Calculated properties

tetragonal LiPuOTe [P4/nmm]
functional: r²SCAN
electron density of states mass: 4.5 m_e
effective density of conduction states at 300 K: 2.4e+20 per cm³
distance to the next conduction band of its spin: 0.00 eV
distance to the conduction bottom of the other spin: 1.40 eV
hole mass: 6.0 m_e
hole density of states mass: 4.4 m_e

trigonal Ba3Fe2SnO9 [P-3m1]
functional: r2SCAN+U
calculated band gap: 0.00 eV